DFT results

Crystal  Symmetry  Case  Theory  Remark  Result
MnPdS2  R-3m  (11-20) surface, 7.8 Å film  hybrid DFT (HSE06)  doubtful: the cells may be in different spin or electronic states, so their differences needn't come from the stated change  work function 5.09 eV
Ba2ScO4  I4/mmm  (100) surface, 10.3 Å film  DFT (r2SCAN)  -  surface energy γ 0.85 J m⁻²